{"compound": "WMoSe2Te2", "space_group": "Pm, No. 6", "method": "optB88-vdW", "remark": "doubtful: it includes the strain energy of another functional's geometry", "enthalpy of formation [eV atom⁻¹]": -0.34}